- aqueous conversion of [Ta(C4H2O4)(OH)3(H2O)] (octahedral, singlet, ligand bound by 2 carboxyl O) to [Ta(C4H3O4)(OH)4(H2O)] (octahedral, singlet, ligand bound by 1 carboxyl O, protonated at carboxyl O), balanced by liquid water; ligand, in any protonation state: maleate: ωB97M-V/SMD//B3LYP-D4 with 12 explicit outer waters and a learned potential's vibrations (remark: not checked against measurements; unsure by about 10 kJ/mol) Gibbs energy change under standard-state conditions at 25 °C 15.0 kJ mol⁻¹
- interstitial O2 molecule in a-GaZnO with Ga:Zn = 1:5, relative to O2 in the gas phase, Fermi level at the CBM, averaged over positions next to voids: HSE06 (remark: a learned potential made the glass; not checked against measurements, and a related check on crystals missed; without dispersion) formation energy in charge state 0 0.88 eV, formation energy in charge state -1 -0.08 eV, formation energy in charge state -2 -0.76 eV
- solid Ru(C18H24) (C18H24 has SMILES CC(C)C(c1ccc[cH-]1)C([c-]1cccc1)C(C)C), molecular solid, space group P21, 2 formula units in the primitive cell: r2SCAN-D4//rev-vdW-DF2 (remark: the same calculation in rev-vdW-DF2 missed its lab check on differences between like compounds) static energy of sublimation ΔE_sub, phonons and molecular vibrations excluded 111.0 kJ mol⁻¹, ΔH_subl at 298 K (est., static energy less 2RT) 106.1 kJ mol⁻¹, static sublimation energy (D4 dispersion term only) 72.3 kJ mol⁻¹
- Ga2O3 in the amorphous phase, Ga atom (bonded to 4 O at 1.80 to 1.93 Å), no defects, quench #1: r2SCAN (remark: such values missed their lab check; a learned potential made the glass) quadrupole interaction constant C_Q of the ⁷¹Ga nucleus -17.2 MHz, EFG asymmetry parameter η 0.29
- Ba-substituted polar orthorhombic ZrO2 with Ba on 3.12% of cation sites and 1.56% of the O sites vacant to compensate it, (001) layer under equibiaxial strain of -3%, one Zr31BaO63 special quasi-random cell, domain-wall-free switching with interchange of spacer and polar sublayers: r2SCAN+rVV10 cell volume per cation at the saddle point 32.94 Å3, calculated energy band gap (at the transition state) 4.16 eV
- Al3Zr (I4/mmm), Ru on Al's site, the 4c Al site, D023 structure: r2SCAN + defect scattering theory (remark: not checked against measurements) orientationally averaged specific residual resistivity (dilute limit) 49.2 μΩ cm per at.%, a-axis residual resistivity per atomic percent in the dilute limit 33.8 μΩ cm per at.%, dilute-limit defect resistivity per at.% for current along c 80.1 μΩ cm per at.%
- gas-phase reaction Zr(N(CH3)2)4 + SiH3NHSiH3 → Zr(N(SiH3)2)(N(CH3)2)3 + HN(CH3)2, second reactant: a molecular model of an imide bridge; surface modeled: silicon nitride: ωB97M-V//ωB97X-D3(BJ) κ_Eckart (highest TS, 100 °C) 1, κ_Eckart (highest TS, 200 °C) 1, κ_Eckart (highest TS, 300 °C) 1, κ_Eckart (highest TS, 400 °C) 1
- gas-phase dissociative ionization e⁻ + ScCl3(SMe2) → ScCl3⁺ + Me2S + 2 e⁻: ωB97M-V//ωB97X-D3(BJ) (remark: not checked against measurements) thermochemical threshold at 0 K 12.26 eV
- bare TiN(100) slab, WCl5 adsorbed, 1.16 nm² of surface per supercell: r2SCAN+rVV10 (remark: not checked against measurements) energy of molecular adsorption, with negative values meaning bound -5.82 eV
- gas-phase dissociative ionization e⁻ + Cu(OiPr) → Cu + OiPr⁺ (rearranged) + 2 e⁻: B2GP-PLYP-D3(BJ)//ωB97X-D3(BJ) (remark: not checked against measurements) thermochemical threshold at 0 K 8.28 eV
- interstitial fluorine in a monoclinic HfO2(001) stack between Ti3AlC(001) electrodes, in m-HfO2, 7.6 Å from the electrode surface plane at interface 1, areal density 7.5×10¹³ cm⁻²: LAK (remark: one site in one model; the defect moves or rebonds away from this site) Bader electrons gained by the electrode from the defect -0.31, Bader partial charge of F -0.81 e
- the second transition state in the aqueous cleavage of the Si-N bond of Si(CH3)(OH)2-NHSiH3 (a cluster model of SiCN) by water (helped by H3PO4), 3 further explicit waters, etchant at 1 mol/L, associative path; at this point: Si-N breaks and H transfer: ωB97M-V/SMD//B3LYP-D4 Si–N(leaving group) Wiberg bond index 0.21, IAO partial charge of the central Si 1.77 e, IAO charge on the leaving N -0.97 e
- gas-phase ion-pair formation e⁻ + AsH(OMe) → As(OMe)⁺ + H⁻ + e⁻: PBE0-D3(BJ)//ωB97X-D3(BJ) (remark: not checked against measurements) thermochemical threshold at 0 K 10.26 eV
- gaseous pyridine, C atom (bonded to H and 2 C; the higher in binding energy of 2 such), single molecule in vacuum: HSE06 ΔSCF on r2SCAN+rVV10 geometries carbon 1s ionisation energy referred to the vacuum level and calibrated against one measured line 291.06 eV, C 1s chemical shift referenced to the carbon atom bonded to 4 H in the free CH4 molecule 0.22 eV
- a shorted capacitor of tetragonal (P42/nmc) Hf0.5Zr0.5O2 (100) between W(110) electrodes, 8 cation planes thick, ordered alloy, clamped to the polar phase's lattice, pseudocubic indices, fourfold axis in the plane along the polar phase's long axis, bcc W strained to fit the film, abrupt single-domain model: LDA on r2SCAN+rVV10 geometries (remark: not checked against measurements) absolute value of the out-of-plane field Ez in the film 0.1 MV/cm
- the gas-phase dissociation LuF2⁺ → LuF + F⁺: ωB97M-V//ωB97X-D3(BJ) (remark: not checked against measurements) dissociation energy (T = 0 K) 16.13 eV
- nitrogen substituting for oxygen in amorphous indium gallium zinc oxide (In:Ga:Zn = 1:4:1), for EF at the conduction band minimum and ½N2 and ½O2 reservoirs, at the oxygen site formerly bound to gallium at 1.83, 1.92 and 2.15 Å: HSE06 (remark: a learned potential made the glass; not checked against measurements, and a related check on crystals missed; a single hole may be bound too weakly; one site in one model) formation energy in charge state 0 4.66 eV
- amorphous InGaZnO4 (cooled at 3 K/ps), O atom (of a hydroxyl; neighbours Ga at 1.94 Å (which has 4 O), In at 2.29 Å (5 O), In at 2.59 Å (6 O); H at 0.976 Å; 0.98 Å from the defect) at an O vacancy holding two H (charge +2; as one H on metal and a hydroxyl; the missing O was bonded to 2 In, 1 Ga and 1 Zn; nearest metals Ga at 1.9 Å, Zn at 2.1 Å, In at 2.3 Å, In at 2.5 Å and Zn at 3.3 Å): HSE06 on r2SCAN geometries (remark: such values missed their lab check; a learned potential made the glass; the sign means little, as η is near 1) C_Q (e²qQ/h) of ¹⁷O -5.67 MHz, EFG asymmetry parameter η 0.90
- aqueous [Ni(C7H4O3)(H2O)4], octahedral, triplet, ligand bound by 1 carboxyl O and 1 phenolic O; ligand, in any protonation state: salicylate: B3LYP-D4/C-PCM with 12 explicit outer waters average Ni–O(carboxyl) bond length 2.026 Å, mean bond length from Ni to the ligand's phenolic O 2.036 Å, ⟨r(Ni–OH2)⟩ 2.131 Å, number of H-bonds donated by the solute to the outer waters 8, number of solute–outer water hydrogen bonds with the solute as acceptor 8
- SiMe4 adsorbed on bare AlN(10-10), intact molecule, surface coverage 1.08 nm^-2: r2SCAN+rVV10 (remark: at best metastable, as a reacted form is lower in r2SCAN+rVV10) surface preparation energy (distortion to the adsorption geometry) 0.08 eV, ΔE_def of the adsorbate 0.17 eV, E_int between the deformed adsorbate and surface -1.23 eV, E_ads,nl (nonlocal dispersion part of the adsorption energy) -0.39 eV
- clean Mo(110) surface, N atom (in C2H6N; bonded to 2 C, and to 2 Mo of the surface) of the adsorbed product of the step Ta(NMe2)5 → Ta(NMe2)4* + NMe2*, θ = 0.89 nm⁻²: r2SCAN ΔSCF on r2SCAN+rVV10 geometries (remark: its lab check passed, but had no case like this; the product may have lower forms) N 1s XPS peak position on a Fermi-referenced binding-energy scale calibrated with one measured line 398.60 eV
- gas-phase dissociation ZrCpH → ZrH + Cp: ωB97M-V//ωB97X-D3(BJ) (remark: not checked against measurements; a ground state's spin is unsure) BDE at 0 K 4.73 eV
- complexation equilibrium [Sn(H2O)5]²⁺ + HPO4²⁻ ⇌ [Sn(HPO4)(H2O)3] + 2 H2O in water, ligand, in any protonation state: phosphate: ωB97M-V/SMD//B3LYP-D4 with 12 explicit outer waters (remark: this method missed its lab check; the method's mean absolute error on like measurements is 1.8 log units) log10 K_assoc at T = 25 °C 4.0, ΔrG° at 25 °C -22.7 kJ mol⁻¹
- pseudomorphic niobium monolayer on tungsten (110): r2SCAN+rVV10 (remark: the added element's arrangement is assumed) first moment of the d-projected DOS of top-layer Nb, relative to the Fermi level 0.77 eV